DFT results

Formula	System	Theory	Remark	Result
chlorine-passivated Si0.5Ge0.5(100)-2×1 surface (one Cl on each dimer atom)	Si atom (in SiH3; bonded to 3 H, and to Cl of the surface) of reacted Si2H6 (split into ClH3Si (with Cl from the slab, with no bond to the surface) and SiH3 (on Ge)), adsorbate coverage of 0.82 per nm²	HSE06 ΔSCF on r2SCAN+rVV10 geometries	not checked against measurements; one random arrangement of the alloy; other products may be lower	Si 2p3/2 XPS chemical shift referenced to the Si atom bonded to Si and 3 H in the free Si2H6 molecule 0.31 eV
clean Si-Co-Si trilayer-terminated CoSi2(111)	Si atom (in Br2Si; bonded to 2 Br, and to Co and Si of the surface) of reacted SiBr4 (split into Br2Si (on Co and Si) and 2 × Br (on Co and Si)), adsorbate coverage of 0.91 per nm²	PBEsol ΔSCF on r2SCAN+rVV10 geometries	not checked against measurements; other products may be lower	E_B(Si 2p3/2) + Φ(adsorbate-free surface) − E_B(Si 2p3/2 of Si bonded to 4 Br in gas-phase SiBr4) -3.64 eV